PBEsol ΔSCF on r²SCAN+rVV10 geometries gives a C atom (in C10H23MoN3; bonded to N and 3 C; one of 2 alike) of the adsorbed product of the step O-Mo(NtBu)2(NMe2)* + O → O-Mo(NtBu)2(NMeCH2)* + OH (earlier: Mo(NtBu)2(NMe2)2 binds at O-H and loses NMe2 as HNMe2) on α-cristobalite SiO2(101) surface with 4.9 single silanol groups per nm² (adsorbed at a surface density of 0.61 × 10¹⁴ per cm²) (remark: not checked against measurements; the product may have lower forms) a core-level C 1s binding-energy shift (relative to C bonded to N and 3 C in gaseous Mo(NtBu)2(NMe2)2) of 0.17 eV.